Computed values

Formula	Space group	Case	Method	Remark	Result
ordered Sr0.2Ca0.8O	C2/m, #12	phosphorus substitutional on oxygen (next to 4 Ca and 2 Sr), site fraction 1/15	GGA-PBEsol	-	net spin moment of the cell 1 μB; largest spin moment on one atom 0.498 μB
CuCs5As2	R-3m, #166	-	HSE12s	-	electron effective mass 0.22 electron masses
Co8Ta3Ti	P-4m2, #115	scandium substitutional on tantalum (next to 12 Co and 4 Ta), site fraction 1/6	r²SCAN	-	density of states within about 0.4 eV of the Fermi level 1.047 states/eV per atom; spin polarisation near the Fermi level -4.47 %; net spin moment of the cell 20.41 μB; largest spin moment on one atom 1.484 μB
ordered CsMgZn3As1.5P1.5	C2, #5	-	LDA	doubtful: it includes the strain energy of another functional's geometry	energy of mixing from CsMgZn3As3 and CsMgZn3P3 in the Pmm2 structure 3.156 meV/atom
MnP-type PdSi	Pnma	(110) surface, 7.3 Å film	OFR2	-	density of states within about 0.2 eV of the Fermi level 0.312 states/eV per atom
Ni2Co3Fe2 (100) surface	C2/m, #12	film thickness 3.8 Å	r²SCAN	-	mean distance to the nearest neighbour 2.349 Å; distance between the film's outermost nuclei 2.842 Å; shortest distance between two atoms 2.333 Å
Al4ScY5 (110) surface	P4/mmm, #123	film thickness 7.5 Å	PET-MAD-S 1.6 (machine-learned potential)	-	surface energy 1.19 J/m²
AuCu3Zn4	P4/mmm	neutral Cu-on-Au antisite, 32-atom cell, from the pure elements	GGA-PBEsol	-	formation energy 0.34 eV